Calculated properties

According to LAK, K$_{3}$ClI$_{2}$ [P$\bar{3}$m1] has a hole effective mass m$_{h}$* harmonically averaged over directions of 1.242 m₀.